{"formula": "clean monoclinic HfO2(-111) slab", "case": "Cl atom (bonded to 2 Hf of the surface) of the adsorbed product of the step MoO2Cl2 → MoO2Cl* + Cl*, coverage 0.76 per nm²", "xc": "r²SCAN ΔSCF on r²SCAN+rVV10 geometries", "remark": "not checked against measurements; the product may have lower forms", "core-level Cl 2p3/2 binding-energy shift (relative to Cl bonded to Mo in gaseous MoO2Cl2) [eV]": -3.08, "initial-state part of the Cl 2p3/2 shift (relative to Cl bonded to Mo in gaseous MoO2Cl2) [eV]": -1.81, "final-state (screening) part of the Cl 2p3/2 shift (relative to Cl bonded to Mo in gaseous MoO2Cl2) [eV]": -1.27}
{"formula": "H–Si(100)(2×1) with one Si–H bond per dimer atom", "case": "Cl atom (bonded to In; one of 3 alike) of intact adsorbed InCl3, coverage 0.85 per nm²", "xc": "PBEsol ΔSCF on r²SCAN+rVV10 geometries", "remark": "not checked against measurements; at best metastable, as a reacted form is lower", "core-level Cl 2p3/2 binding-energy shift (relative to Cl bonded to In in gaseous InCl3) [eV]": -2.41}
{"formula": "bare Mo(110)", "case": "Cl atom (bonded to 3 Mo of the surface; one of 3 alike) of reacted PCl3 (split into P (on Mo) and 3 × Cl (on Mo)), coverage 0.89 per nm²", "xc": "RPBE ΔSCF on r²SCAN+rVV10 geometries", "remark": "not checked against measurements; other products may be lower", "core-level Cl 2p3/2 binding-energy shift (relative to Cl bonded to P in gaseous PCl3, after adding the adsorbate-free surface's work function) [eV]": -2.50}
{"formula": "clean NiSi(010) (Pnma setting, b the shortest axis)", "case": "Cl atom (bonded to Si of the surface) of adsorbed atomic Cl, coverage 0.89 per nm²", "xc": "RPBE ΔSCF on r²SCAN+rVV10 geometries", "remark": "not checked against measurements; the thin slab distorts; the surface is metastable, as it has a lower form", "core-level Cl 2p3/2 binding-energy shift (relative to Cl bonded to H in gaseous HCl, after adding the adsorbate-free surface's work function) [eV]": -4.18}
{"formula": "pristine (0001) facet of β-phase Si3N4", "case": "Cl atom (in BCl2; bonded to B) of reacted BCl3 (split into BCl2 (on N and Si) and Cl (on Si)), coverage 0.67 per nm²", "xc": "r²SCAN ΔSCF on r²SCAN+rVV10 geometries", "remark": "not checked against measurements; the surface is metastable, as it has a lower form; other products may be lower", "core-level Cl 2p3/2 binding-energy shift (relative to Cl bonded to B in gaseous BCl3) [eV]": -0.56, "initial-state part of the Cl 2p3/2 shift (relative to Cl bonded to B in gaseous BCl3) [eV]": 0.83, "final-state (screening) part of the Cl 2p3/2 shift (relative to Cl bonded to B in gaseous BCl3) [eV]": -1.39}
{"formula": "bare RuAl(110)", "case": "Cl atom (in Cl3Ti; bonded to Ti, and to Ru of the surface; one of 3 alike) of reacted TiCl4 (split into Cl3Ti (on Al and Ru) and Cl (on Al and Ru)), coverage 1.00 per nm²", "xc": "r²SCAN ΔSCF on r²SCAN+rVV10 geometries", "remark": "not checked against measurements; other products may be lower", "core-level Cl 2p3/2 binding-energy shift (relative to Cl bonded to Ti in gaseous TiCl4, after adding the adsorbate-free surface's work function) [eV]": -2.57, "initial-state part of the Cl 2p3/2 shift (relative to Cl bonded to Ti in gaseous TiCl4, after adding the adsorbate-free surface's work function) [eV]": -0.23, "final-state (screening) part of the Cl 2p3/2 shift (relative to Cl bonded to Ti in gaseous TiCl4, after adding the adsorbate-free surface's work function) [eV]": -2.34}
{"formula": "clean TiN(100)", "case": "Cl atom (in Cl3Si; bonded to Si) of reacted SiCl4 (split into Cl3Si (on Ti) and Cl (on Ti)), coverage 0.86 per nm²", "xc": "PBEsol ΔSCF on r²SCAN+rVV10 geometries", "remark": "not checked against measurements; other products may be lower; a charge-transfer final state, so the main line may lie higher", "core-level Cl 2p3/2 binding-energy shift (relative to Cl bonded to Si in gaseous SiCl4, after adding the adsorbate-free surface's work function) [eV]": -4.15}
{"formula": "uncovered (111) face of iridium", "case": "Cl atom (in Cl3Si; bonded to Si, and to Ir of the surface) of reacted SiCl4 (split into Cl3Si (on Ir) and Cl (on Ir)), coverage 0.98 per nm²", "xc": "r²SCAN ΔSCF on r²SCAN+rVV10 geometries", "remark": "not checked against measurements; other products may be lower", "core-level Cl 2p3/2 binding-energy shift (relative to Cl bonded to Si in gaseous SiCl4, after adding the adsorbate-free surface's work function) [eV]": -2.27, "initial-state part of the Cl 2p3/2 shift (relative to Cl bonded to Si in gaseous SiCl4, after adding the adsorbate-free surface's work function) [eV]": 0.69, "final-state (screening) part of the Cl 2p3/2 shift (relative to Cl bonded to Si in gaseous SiCl4, after adding the adsorbate-free surface's work function) [eV]": -2.96}
{"formula": "Ru(0001)-(2×2) with 0.25 ML of O in hcp sites", "case": "Cl atom (in ClP; bonded to P) of reacted PCl3 (split into ClP (on O and Ru) and 2 × Cl (on Ru)), coverage 0.99 per nm²", "xc": "RPBE ΔSCF on r²SCAN+rVV10 geometries", "remark": "not checked against measurements; other products may be lower", "core-level Cl 2p3/2 binding-energy shift (relative to Cl bonded to P in gaseous PCl3, after adding the adsorbate-free surface's work function) [eV]": -2.65}
{"formula": "Al2O3(0001) (α phase, clean surface)", "case": "Cl atom (bonded to Al, and to Al of the surface) of intact adsorbed AlMe2Cl, coverage 0.73 per nm²", "xc": "r²SCAN ΔSCF on r²SCAN+rVV10 geometries", "remark": "not checked against measurements", "core-level Cl 2p3/2 binding-energy shift (relative to Cl bonded to Al in gaseous AlMe2Cl) [eV]": -0.45, "initial-state part of the Cl 2p3/2 shift (relative to Cl bonded to Al in gaseous AlMe2Cl) [eV]": 0.64, "final-state (screening) part of the Cl 2p3/2 shift (relative to Cl bonded to Al in gaseous AlMe2Cl) [eV]": -1.09}
{"formula": "OH-terminated α-cristobalite SiO2(101) bearing 4.9 single Si–OH groups per square nanometer", "case": "Cl atom (in Cl4W; bonded to W; Cl-W 2.25 Å; one of 2 alike) of the adsorbed product of the step O-H* + WCl5 → O-WCl4* + HCl, coverage 0.61 per nm²", "xc": "HSE06 ΔSCF on r²SCAN+rVV10 geometries", "remark": "not checked against measurements; the product may have lower forms; less sure, as electrons probably drifted into a level that the hole pulls down", "core-level Cl 2p3/2 binding-energy shift (relative to Cl bonded to H in gaseous HCl) [eV]": -1.70}
{"formula": "hexagonal La2O3(0001) hydroxylated to 10.0 OH groups/nm²", "case": "Cl atom (in Cl3Hf; bonded to Hf) of the adsorbed product of the step O-H* + HfCl4 → O-HfCl3* + HCl, coverage 0.83 per nm²", "xc": "HSE06 ΔSCF on r²SCAN+rVV10 geometries", "remark": "not checked against measurements; one of several forms of this termination; the surface is metastable, as it has a lower form; the product may have lower forms; a little less sure, as it converged slowly", "core-level Cl 2p3/2 binding-energy shift (relative to Cl bonded to Hf in gaseous HfCl4) [eV]": -4.16}